Calculated properties

r2SCAN run on MnFe2Ni2 (R-3m), (0001) surface, 12.0 Å film finished: average nearest-neighbor distance = 2.379 Å, height difference between the highest and lowest nuclei in the film = 10.80 Å, minimum nearest-neighbour distance = 2.254 Å